| Crystal | Space group | Case | Functional | Remark | Result | experiment |
|---|---|---|---|---|---|---|
| Ge4Sn2S3Te3 | P3m1 | - | HSE06 | - | calculated band gap 0.22 eV | - |
| Ta2MoO8 | Cmm2, no. 35 | +2.25% shear strain between [010] and [001] | PET-OMat-S (machine-learned potential) | doubtful: the cells may differ in a second way, such as a distortion that only some of them made, so their differences needn't come from the stated change | energy relative to the unstrained cell 0.836 meV/atom | - |
| SnBrI | Pnma, no. 62 | +1.5% biaxial strain in the (001) plane | r2SCAN+rVV10 | - | hole mass (harmonic mean over directions) 0.594 m_e; energy relative to the unstrained cell 1.283 meV/atom; mean in-plane stress, positive in tension 0.396 GPa | - |
| MgHg3Se4 | R3m, no. 160 | - | r2SCAN+rVV10 | - | calculated band gap 0.00 eV | - |
| NbAu5 | Cmmm, no. 65 | +1% biaxial strain in the (001) plane | MS0 | - | density of states within about 0.2 eV of the Fermi level 0.746 states/eV per atom; energy relative to the unstrained cell 1.008 meV/atom; mean in-plane stress, positive in tension 1.069 GPa | - |
| Ti2ZnN MAX phase | - | - | vdW-DF | - | volume 13.6 Å³ per atom | - |
| Ta3SnC4 | Pm, no. 6 | - | HSE06 | - | density of states within about 0.2 eV of the Fermi level 0.308 states/eV per atom | - |
| WAu2 | P6/mmm, no. 191 | - | r²SCAN | - | density of states within about 0.2 eV of the Fermi level 1.003 states/eV per atom; mean Fermi velocity 2.834 10⁵ m/s; shear modulus (Hill average) 61.49 GPa; Young's modulus (Hill average) 169.2 GPa; elastic constant C11 321.2 GPa; elastic constant C12 207.1 GPa | - |
| V2RhCo | P4/mmm, no. 123 | on the lattice of V2RhPt | HSE06 | - | density of states within about 0.2 eV of the Fermi level 0.875 states/eV per atom; mean Fermi velocity 4.369 10⁵ m/s | - |
| Y3Pd2In3 | P-62m, no. 189 | -2.4% biaxial strain in the (0001) plane, other dimensions held | r2SCAN+D3(BJ) | - | calculated band gap 0.00 eV | - |
| CaZnAsI | R-3m, no. 166 | +3.6% shear strain between [1-100] and [0001] | SOGGA | - | calculated smallest direct gap 0.616 eV | - |
| TaMo2Se6 | Cm, no. 8 | -1.6% biaxial strain in the (001) plane | r2SCAN+D3(BJ) | - | lattice constant a 17.20 Å; lattice constant b 3.311 Å; lattice constant c 6.705 Å; density 7.684 g/cm³; mean distance to the nearest neighbour 2.527 Å; shortest distance from Se to its first shell of neighbours 2.506 Å | - |
| TaNb6 | I4/mmm | - | GFN1-xTB (tight binding) | - | volume 18.7 Å³ per atom | - |
| In2AlB2N5 | R3m, no. 160 | - | r²SCAN | doubtful | hole mass (harmonic mean over directions) 0.563 m_e | - |
| wurtzite cadmium sulfide | - | -0.5% uniaxial strain along [1-100] | PBEsol+D3(BJ) | - | mean electron mass 0.11 electron masses | unstrained CdS (hexagonal, P63mc): electron mass 0.21 m_e |
| TiNiSi3 | Cmmm, no. 65 | - | PBEsol | - | bulk modulus 152 GPa | - |
| ScCo5 | P6/mmm | - | vdW-DF-C09 | - | density of states within about 0.2 eV of the Fermi level 1.609 states/eV per atom; spin polarisation near the Fermi level -64.43 %; largest spin moment on one atom 1.355 μB | - |
| UAg2Ge2 | I4/mmm, no. 139 | - | HSE06 | - | calculated band gap 0.00 eV | - |
| Ba6ZrO8 | Fm-3m, no. 225 | - | r²SCAN | - | Poisson's ratio (Hill average) 0.278; longitudinal speed of sound in a polycrystal 4.955 km/s; transverse speed of sound in a polycrystal 2.747 km/s; elastic Debye temperature 331.0 K | - |
| K2CdPb | Cmcm, no. 63 | - | PBEsol+D3 | - | calculated band gap 0.00 eV | - |
| C7H11NO5 | P-1, no. 2 | +2% uniaxial strain along [010] | HSE06+D3(BJ) | doubtful | hole mass (harmonic mean over directions) 6.693 m_e | - |
| AlBiS | Cmc2_1, no. 36 | -1% biaxial strain in the (001) plane | r²SCAN | - | calculated band gap 0.00 eV | - |
| SiGe5O12 | Cm, no. 8 | at 3 GPa | r²SCAN | - | calculated band gap 4.24 eV | - |
| LuNiGa5 | P4/mmm, no. 123 | - | SevenNet-0 (machine-learned potential) | - | bulk modulus 72 GPa | - |